Formula, Case, Method, Remark, Lower bound of the common logarithm of the H-terminated Si to SiO2 uptake-rate ratio at T = 150 °C, Lower bound of the common logarithm of the H-terminated Si to SiO2 uptake-rate ratio at T = 250 °C, Lower bound of the common logarithm of the H-terminated Si to SiO2 uptake-rate ratio at T = 350 °C, Upper-bound log10 relative uptake rate on H-passivated Si with respect to SiO2 at 150 °C, Upper-bound log10 relative uptake rate on H-passivated Si with respect to SiO2 at 250 °C, Upper-bound log10 relative uptake rate on H-passivated Si with respect to SiO2 at 350 °C
Si(100)-(2×1) with H-Si-Si-H dimers versus OH-terminated amorphous SiO2 (4.1 groups/nm²), "initial uptake of HfCl4 with no inhibitor, precursor at 10 Pa", transition-state theory on ωB97M-V//r²SCAN+rVV10 (no better than guessing on published processes), "r2SCAN+rVV10 missed its lab check on sticking probabilities; first steps on ideal surfaces, not a film's selectivity; one patch of a glass that a learned potential made; the limits are for a further step that takes 1 s or no time; the slab has a lower form; this approach missed its lab check on selectivity", -20.3, -17.3, -15.1, -13.4, -11.7, -10.5